Calculated properties

A vacancy of Si in beta-Si3N4 in P63/m (charge -3, spin 1/2, about Cs symmetry, nucleus: N with 2 Si at 1.66 Å, 2.64 Å from the atom with the most spin) was studied in DD-PBE0 on HSE06 geometries, where its isotropic hyperfine parameter A_iso of ¹⁴N equals 41.1 MHz, its nitrogen-14 anisotropic hyperfine parameter (A∥ − a)/2 equals 6.66 MHz, its e²Qq/h (¹⁴N) equals -1.79 MHz and its spin density integrated over the atom's Voronoi cell equals 0.136 electrons.